Calculated properties

InGaZnO4 (amorphous, low density, 5.53 g/cm³), O atom (neighbours Ga at 1.81 Å (which has 4 O), Ga at 1.83 Å (4 O), In at 2.18 Å (6 O)), defect-free, melt-quenched sample 5, broadened by 1 eV, energy scale aligned to the experimental peak of ZnO by r2SCAN with a full core hole (remark: such values missed their lab check; a learned potential made the glass) → onset of the O K-edge absorption (where the cross-section reaches 0.25 Mb) 532.38 eV, centroid of the O K-edge absorption (over 528 to 548 eV) 538.76 eV, peak energy of the O K-edge absorption (1st of 3 peaks) 534.1 eV, peak energy of the O K-edge absorption (2nd of 3 peaks) 536.8 eV, peak energy of the O K-edge absorption (3rd of 3 peaks) 545.3 eV